Calculated properties

Task: estimate the r²SCAN+rVV10 result for KTlPb2Cl6 (R3, No. 146).
Answer: occupied Pb 6s band center relative to the valence band maximum -6.18 eV, n(Pb 6p) per atom summed over filled states 1.3, n(Cl 3p) per atom summed over filled states 5.5 and occupied Cl 3p band center relative to the valence band maximum -2.05 eV

Task: estimate the r2SCAN meta-GGA result for Ba3Sc2O5S (P4/mmm).
Answer: n(Ba 5p) per atom summed over filled states 5.9, occupied Ba 5p band center relative to the valence band maximum -11.55 eV, n(Sc 3d) per atom summed over filled states 1.3, occupied Sc 3d band center relative to the valence band maximum -2.86 eV, n(O 2p) per atom summed over filled states 5.2 and occupied O 2p band center relative to the valence band maximum -2.36 eV

Task: estimate the r2SCAN meta-GGA result for TiAlSb (I4/mmm, No. 139).
Answer: reflection dip wavelength λ_dip 520 nm and dip reflectance 42 %

Q: What does r2SCAN meta-GGA give for SmPt4In (F-43m, No. 216)?
A: The volume-normalized absorption cross section of a small nanosphere in water (400–700 nm) is 13 μm²/μm³ and the volume-normalized absorption cross section of a small nanosphere in water (700–1350 nm) is 4.6 μm²/μm³.